At the r2SCAN level, Ti<sub>3</sub>Ta<sub>2</sub>NbRu<sub>6</sub> in I4/mmm shows a length of lattice vector a of 4.398 angstrom and a length of lattice vector c of 18.72 angstrom.
According to HSE06, a (11-20)-oriented YHfPt<sub>4</sub>Ga<sub>2</sub> surface in P-6m2 (4.3 Å thin film) has a calculated bandgap of 0.00 eV.
According to MACE-MPA-0 (machine-learned potential), a (010)-oriented Mo<sub>2</sub>N<sub>3</sub> surface in Cm (8.5 Å thin film) has a surface energy of 1.59 J/m².
According to HSE06, a (100)-oriented AgIn<sub>5</sub>Sb surface in I4mm (6.6 Å thin film) (remark: doubtful: the cells may differ in a second way, such as a distortion that only some of them made, so their differences needn't come from the stated change) has a near-Fermi-level density of states (DOS, window half-width ≈ 0.2 eV) of 0.274 states/eV per atom.
According to LDA, a neutral gold vacancy (V<sub>Au</sub>) (4-fold site) in AuTeSe in P2/c (24-atom supercell, referenced to the pure elements) (remark: doubtful: it includes the strain energy of another functional's geometry) has a ΔE<sub>f</sub> of 1.24 eV.
According to r2SCAN+SOC, a (100)-oriented TaWMo<sub>2</sub> surface in Immm (11.1 Å thin film) has a near-Fermi-level density of states (DOS, window half-width ≈ 0.2 eV) of 0.738 states/eV per atom.
At the HSE06+D3 level, a sheet of TeAsI in P21/m (3 layers) shows a calculated smallest direct gap of 1.432 eV.
According to r2SCAN+rVV10, a neutral La-on-Ga antisite in La5Ga2Sn in I4/mcm (32-atom cell, from the pure elements) (remark: doubtful: it includes the strain energy of another functional's geometry) has a ΔE<sub>f</sub> of 1.53 eV.
At the LDA level, a (11-20)-oriented PbSnSe<sub>2</sub> surface in R-3m (6.4 Å thin film) shows a valence band maximum below the vacuum level of 4.43 eV.
At the MS0 level, Be substituting for Bi in rhombohedral BiFeO3 in R3c (1 in 8) shows a substitution energy of -0.50 eV.
At the HSE06 level, a (010)-oriented Pd<sub>2</sub>In surface in Pnma (6.3 Å thin film) shows a near-Fermi-level density of states (DOS, window half-width ≈ 0.2 eV) of 0.300 states/eV per atom.
At the r2SCAN level, a (100)-oriented Ir<sub>3</sub>CuZn<sub>4</sub> surface in I4/mmm (6.3 Å thin film) shows a surface energy of 1.83 J/m².
According to r2SCAN, Fe13In2Ga in Amm2 has a magnetic moment of 2.15 Bohr magnetons per atom.
At the HSE06 level, a neutral nickel vacancy (V<sub>Ni</sub>) in Ca<sub>3</sub>Cu<sub>2</sub>Ni<sub>2</sub>As<sub>4</sub> in P-3m1 (33-atom supercell, referenced to the pure elements) (remark: doubtful: it includes the strain energy of another functional's geometry) shows a ΔE<sub>f</sub> of 1.46 eV.
According to TASK, Y<sub>2</sub>MnS<sub>4</sub> in Fd-3m has a magnetic moment of 0.71 Bohr magnetons per atom.
According to N12, CsBeBr<sub>3</sub> in R3m has a calculated widest band gap in the vicinity of the Fermi level of 4.521 eV and a calculated energy gap between occupied and unoccupied states of 4.521 eV.
According to HSE06, a neutral Ca-on-Ba antisite in Ba4CaF10 in I4/m (30-atom cell, from the pure elements) has a ΔE<sub>f</sub> of 0.33 eV.
At the HISS level, Cd<sub>6</sub>S<sub>5</sub>Se in C222 shows a calculated bandgap of 2.45 eV.
According to LDA, a (010) film of MgCdZn3Te5 (about 9 Å thick (on the ordered crystal's own axes), with Se for the outermost Te) has an electron affinity χ of 3.92 eV.
According to PBEsol, a neutral phosphorus vacancy (V<sub>P</sub>) (site 3 of 5) in In<sub>3</sub>Al<sub>3</sub>P<sub>5</sub>As in Pmm2 (24-atom supercell, referenced to the pure elements) has a ΔE<sub>f</sub> of 3.80 eV.
At the HSE06+D3(BJ) level, Hf<sub>2</sub>Ta<sub>2</sub>TeS<sub>3</sub>Se<sub>4</sub> in Cm shows a calculated bandgap of 0.00 eV.
According to PBEsol, Ti<sub>4</sub>Au<sub>4</sub>AlTl<sub>3</sub> in P-43m has a volume per atom of 20.3 Å^3/atom.
According to r2SCAN, Ca<sub>3</sub>Cu<sub>2</sub>O<sub>5</sub> in Immm has a near-Fermi-level density of states (DOS, window half-width ≈ 0.4 eV) of 0.186 states/eV per atom.
According to PBEsol, a (010)-oriented GaAlPSb surface in Cm (4.1 Å thin film) has a calculated smallest direct gap of 1.580 eV.
According to PET-OMAD-S (machine-learned potential), a molybdenum-for-scandium substitution (Mo<sub>Sc</sub>) (site 3 of 3) in Sc<sub>5</sub>S<sub>6</sub> in C2/m (on 1 of 15 sublattice sites) has a substitution energy of 4.00 eV.
At the HSE06+D3(BJ) level, Li2IrI5Br in Cm (remark: doubtful: the cells may be in different spin or electronic states, so their differences needn't come from the stated change) shows a near-Fermi-level density of states (DOS, window half-width ≈ 0.4 eV) of 0.354 states/eV per atom and a ΔE<sub>mix</sub> vs. P-31m Li<sub>2</sub>IrBr<sub>6</sub> and P-31m Li<sub>2</sub>IrI<sub>6</sub> of -1.250 meV atom⁻¹.
At the HSEsol level, Sc<sub>4</sub>AsP<sub>2</sub>Se in P4/mmm shows a calculated bandgap of 0.00 eV.
At the PBEsol level, Mg<sub>4</sub>RuRhIrAu in P2/m shows a ΔH<sub>f</sub> of -0.24 eV atom⁻¹.
According to PBEsol, a (100) thin film of LaPtRhGe<sub>2</sub> (~8 Å thick, indexed on the ordered crystal's axes, outermost Pt replaced by Ir) has an average nearest-neighbor distance of 2.574 angstrom, a thickness d from the bottommost to the topmost atom of 6.910 angstrom and a minimum distance d<sub>min</sub> from a substitution site to any atom in the rest of the slab of 2.455 angstrom.
According to r2SCAN, Mg2TeS5 in C2/c has a ΔH<sub>f</sub> of -0.67 eV atom⁻¹.
At the PBEsol level, EuZnAl<sub>3</sub> in F222 shows a compression modulus of 65 GPa.
At the r2SCAN+D3(BJ)-ATM level, a neutral rhodium vacancy (Vac<sub>Rh</sub>) (14-fold site) in Mg<sub>2</sub>VRh<sub>5</sub>B<sub>2</sub> in P4/mbm (40 atoms per supercell) (remark: doubtful: a label or description may not fit the structure that was computed) shows a near-Fermi-level density of states (DOS, window half-width ≈ 0.4 eV) of 0.360 states/eV per atom, a spin polarization near the Fermi level of 27.14 %, a total spin moment m<sub>s</sub> of the cell of 3.633 μ_B and a largest on-site spin moment of 1.131 μ_B.